Calculated properties

amorphous InGaZnO4 (cooled at 270 K/ps), O atom (bonded to 3 In and 1 Ga; 3.27 Å from the defect) at interstitial H (charge +1; as a hydroxyl; nearest metals Zn at 2.6 Å, Ga at 2.7 Å, In at 2.7 Å, Zn at 2.7 Å and Zn at 2.8 Å); DFT-r2SCAN (remark: such values missed their lab check; a learned potential made the glass); oxygen-17 quadrupolar coupling C_Q 2.34 MHz; quadrupolar asymmetry parameter ηQ 0.50